Calculated properties

formula	space group	case	theory	remark	result
(101̄0)-oriented Ba₂IrNiZn₆ surface	R3̄m, #166	thickness t = 7.6 Å	HISS	-	density of states within about 0.2 eV of the Fermi energy 0.354 states/eV per atom
MoGeSi	P4/mmm, #123	-	DFT-LDA	-	density of states within about 0.2 eV of the Fermi energy 0.153 states/eV per atom
(100)-oriented TiV₂WN₂ surface	Imm2, #44	thickness t = 3.9 Å	r²SCAN+SOC	-	density of states within about 0.2 eV of the Fermi energy 0.549 states/eV per atom
(112̄0)-oriented LaScSe₂ surface	R3̄m, #166	thickness t = 15.9 Å	DFT (PBEsol)	-	density of states within about 0.2 eV of the Fermi energy 0.647 states/eV per atom
(100)-oriented MgIrGe surface	P4/nmm, #129	thickness t = 6.1 Å	DFT (PBEsol)	-	density of states within about 0.2 eV of the Fermi energy 0.542 states/eV per atom
Sr2PtAl	R3m	(11-20) surface, 8.7 Å film	optB88-vdW	doubtful	density of states within about 0.2 eV of the Fermi energy 0.737 states/eV per atom
(100)-oriented Mo₂Sb₃ surface	C2/m, #12	thickness t = 11.8 Å	r²SCAN+SOC	-	density of states within about 0.2 eV of the Fermi energy 0.449 states/eV per atom
MgZn2Al2	I4/mmm	(100) surface, 9.7 Å film	DFT (r2SCAN)	doubtful	density of states within about 0.2 eV of the Fermi energy 0.363 states/eV per atom
(001)-oriented ZrMoGe surface	Pnma, #62	thickness t = 12.4 Å	hybrid DFT (HSE06)	-	density of states within about 0.2 eV of the Fermi energy 0.467 states/eV per atom
(112̄0)-oriented Co₄NiCu₂ surface	R3m, #160	thickness t = 3.7 Å	DFT (PBEsol)	-	density of states within about 0.2 eV of the Fermi energy 1.181 states/eV per atom; highest spin moment of any atom 1.922 Bohr magnetons
Ni7In3	C2/m	(100) surface, 13.0 Å film	hybrid DFT (HSE06)	-	density of states within about 0.2 eV of the Fermi energy 0.504 states/eV per atom
(0001)-oriented CuZnAs surface	P3̄m1, #164	thickness t = 21.6 Å	DFT (r2SCAN)	-	density of states within about 0.2 eV of the Fermi energy 0.401 states/eV per atom
(100)-oriented SrAuBi₂ surface	P4/nmm, #129	thickness t = 7.1 Å	DFT (PBEsol)	-	density of states within about 0.2 eV of the Fermi energy 0.608 states/eV per atom
MgLaPd₂Ge₂	P3̄m1, #164	-	v2-sregTM	-	density of states within about 0.2 eV of the Fermi energy 0.533 states/eV per atom
ScPd₇Ge₂	-	(100)-oriented slab, about 8 Å thick, orientation given in the ordered crystal's axes, with nickel in place of the outermost palladium	BEEF-vdW	doubtful: the cells may differ in a second way, such as a distortion that only some of them made, so their differences needn't come from the stated change	density of states within about 0.2 eV of the Fermi energy 0.546 states/eV per atom
copper disulfide (CuS₂)	R3̄m, #166	-	r²SCAN+D3(BJ)-ATM	-	density of states within about 0.2 eV of the Fermi energy 0.406 states/eV per atom; average band velocity magnitude at EF 6.380 10⁵ m/s